Na12Ba [I4/mmm] | r²SCAN | crystal density 1.31 g/cm³ | E_compound − E_competing phases 11 meV/atom | E_coh 1.15 eV per atom | DOS at E_F 0.57 per eV per atom
stannite SnCdCu2S4 | r2SCAN+rVV10 | crystal density 4.83 g/cm³ | E_compound − E_competing phases 7 meV/atom | E_coh 3.70 eV per atom [measured: density = 4.75 g/cm³ (tetragonal)]
Sr8Y3Cu8Nb4O32B [#1] | r2SCAN+U | crystal density 5.69 g/cm³ | E_compound − E_competing phases 77 meV/atom
Ba2LuO4 [I4/mmm] | r²SCAN | crystal density 6.96 g/cm³ | E_compound − E_competing phases 48 meV/atom | E_coh 5.81 eV per atom | DOS at E_F 0.61 per eV per atom
RuSi2 [#64] | r2SCAN+rVV10 | crystal density 6.28 g/cm³ | E_compound − E_competing phases -47 meV/atom | E_coh 6.01 eV per atom
InBe2Zr2 [#127] | r²SCAN | crystal density 6.26 g/cm³ | E_compound − E_competing phases -24 meV/atom | E_coh 4.62 eV per atom | DOS at E_F 0.44 per eV per atom
zircon-type HfSiO4 | r2SCAN+rVV10 | crystal density 7.01 g/cm³ | E_compound − E_competing phases -52 meV/atom | E_coh 7.33 eV per atom [measured: density = 7 g/cm³ (tetragonal, 298 K)]
Li6UPd12 [R-3] | r²SCAN | crystal density 9.12 g/cm³ | E_compound − E_competing phases 37 meV/atom | E_coh 3.79 eV per atom | DOS at E_F 0.30 per eV per atom
kesterite ZnAg2GeSe4 | r²SCAN | crystal density 5.60 g/cm³ | E_compound − E_competing phases -2 meV/atom | E_coh 3.05 eV per atom
MoTi15Bi16O56 [#2] | r²SCAN | crystal density 7.44 g/cm³ | E_compound − E_competing phases 46 meV/atom | E_coh 5.43 eV per atom
Ta2TiC2 [#15] | PBEsol | crystal density 11.56 g/cm³ | E_compound − E_competing phases 89 meV/atom | DOS at E_F 0.59 per eV per atom
Al2SrGe2 [#164] | r²SCAN | crystal density 4.12 g/cm³ | E_compound − E_competing phases -123 meV/atom | DOS at E_F 0.05 per eV per atom
rock salt GaN [#225] | r²SCAN | crystal density 7.42 g/cm³ | E_compound − E_competing phases 475 meV/atom | E_coh 3.99 eV per atom [measured: GaN (hexagonal, P63mc): density = 6.1 g/cm³ (293 K); GaN (wurtzite, P63mc): cohesive energy = 4.64 eV per atom]
Pd5Mg3 [#55] | r²SCAN | crystal density 8.18 g/cm³ | E_coh 3.83 eV per atom | DOS at E_F 0.275 per eV per atom
Pt2Rb2Ge [#166] | optB86b-vdW | crystal density 5.96 g/cm³ | E_compound − E_competing phases 56 meV/atom | DOS at E_F 0.48 per eV per atom
β-MoAg2O4 | r2SCAN+rVV10 | crystal density 6.32 g/cm³ | E_compound − E_competing phases -16 meV/atom | E_coh 4.70 eV per atom [measured: density = 6.18 g/cm³ (cubic, 298 K)]
Ga2SrS4 [#66] | r²SCAN | crystal density 3.53 g/cm³ | E_compound − E_competing phases 14 meV/atom | E_coh 4.10 eV per atom
MgBi2O4 [#12] | r2SCAN+rVV10 | crystal density 8.17 g/cm³ | E_compound − E_competing phases 52 meV/atom | E_coh 4.39 eV per atom
chalcopyrite AlLiTe2 | optB86b-vdW | crystal density 4.01 g/cm³ | E_compound − E_competing phases -47 meV/atom
Hg2CdSeS2 [Imm2] | r2SCAN+rVV10 | crystal density 6.86 g/cm³ | E_compound − E_competing phases 44 meV/atom | E_coh 2.31 eV per atom
AlGeTe [#166] | r²SCAN | crystal density 4.32 g/cm³ | E_compound − E_competing phases -37 meV/atom | E_coh 3.60 eV per atom
Al16TlSb15O48 [#146] | optB86b-vdW | crystal density 4.77 g/cm³ | E_compound − E_competing phases 46 meV/atom
Ni4Sc3Si4 [#71] | r²SCAN | crystal density 5.16 g/cm³ | E_compound − E_competing phases -1 meV/atom | E_coh 5.34 eV per atom | DOS at E_F 0.42 per eV per atom
Ga2Cr [#139] | r²SCAN | crystal density 6.74 g/cm³ | E_coh 3.02 eV per atom
Ba2Ag2HfSe5 [C2/m] | r2SCAN+rVV10 | crystal density 6.71 g/cm³ | E_compound − E_competing phases 30 meV/atom | E_coh 4.56 eV per atom
Cr2Ti2C3 [#12] | r²SCAN | crystal density 5.32 g/cm³ | E_compound − E_competing phases 27 meV/atom | E_coh 6.13 eV per atom | DOS at E_F 0.44 per eV per atom
ZnAu5Sc6 [#65] | r²SCAN | crystal density 9.48 g/cm³ | E_compound − E_competing phases 0 meV/atom | E_coh 4.35 eV per atom | DOS at E_F 0.58 per eV per atom
TcW18Zn17N36 [#8] | r²SCAN | crystal density 11.73 g/cm³ | E_compound − E_competing phases 87 meV/atom | E_coh 5.20 eV per atom
AlPd8 [#139] | r²SCAN | crystal density 11.02 g/cm³ | E_compound − E_competing phases 7 meV/atom | E_coh 4.35 eV per atom | DOS at E_F 1.16 per eV per atom
Ni4ZrHf2Si4 [#71] | r²SCAN | crystal density 8.62 g/cm³ | E_compound − E_competing phases -16 meV/atom | E_coh 5.97 eV per atom | DOS at E_F 0.17 per eV per atom
PdTi3 [#223] | r²SCAN | crystal density 6.43 g/cm³ | E_compound − E_competing phases -5 meV/atom | E_coh 4.87 eV per atom | DOS at E_F 0.85 per eV per atom
ScOBr [#59] | optB86b-vdW | crystal density 3.85 g/cm³ | E_compound − E_competing phases -32 meV/atom